Calculated properties

According to DFT-PBEsol, neutral B in an interstitial position in V2HfP in #63 (24-atom cell, from the pure elements) has a formation energy of -0.23 eV.
According to r²SCAN+rVV10, a neutral Fe-on-Nb antisite defect (site 1 of 5) in FeWNb14 in #123 (32-atom cell, from the pure elements) (remark: doubtful: it includes the strain energy of another functional's geometry) has a formation energy of 0.88 eV.
According to DFT-r2SCAN, a neutral Pt vacancy in VFePtPd in I-4m2 (32-atom cell, from the pure elements) (remark: doubtful) has a formation energy of 2.55 eV.
According to rev-vdW-DF2, a neutral Rh-on-vanadium antisite defect in RhV3Hf2 in #166 (24-atom cell, from the pure elements) (remark: doubtful: it includes the strain energy of another functional's geometry) has a formation energy of -1.01 eV.
According to DFT-r2SCAN, a neutral Ba monovacancy in RhFeBaP2 in #119 (25-atom cell, from the pure elements) has a formation energy of 2.64 eV.
At the mBEEF level, a neutral As interstitial in SrAs in #71 (32-atom cell, Sr-rich) shows a formation energy of 2.66 eV.
At the r²SCAN+rVV10 level, a neutral Ni monovacancy in In3AuNi2Y3 in #157 (27-atom cell, from the pure elements) shows a formation energy of 1.18 eV.
At the DFT-PBEsol level, a neutral Zr monovacancy (10-fold site) in ZrSb in #63 (36-atom cell, Sb-rich) shows a formation energy of 1.67 eV.
At the DFT-r2SCAN level, a neutral As vacancy (4-fold site) in Ba2Ag4SbAs3 in P-4m2 (30-atom cell, from the pure elements) shows a formation energy of 0.25 eV.
According to DFT (LDA), a neutral O monovacancy in SnGeSiO6 in #149 (27-atom cell, from the pure elements) (remark: doubtful: it includes the strain energy of another functional's geometry) has a formation energy of 5.13 eV.
At the DFT-PBEsol level, a neutral Se-on-Sn antisite defect in Sn2HfSe6 in #164 (36-atom cell, from the pure elements) (remark: doubtful: it includes the strain energy of another functional's geometry) shows a formation energy of 1.21 eV.
At the vdW-DF2 level, a neutral S monovacancy in WSSe in #62 (24-atom cell, from the pure elements) (remark: doubtful: it includes the strain energy of another functional's geometry) shows a formation energy of 2.68 eV.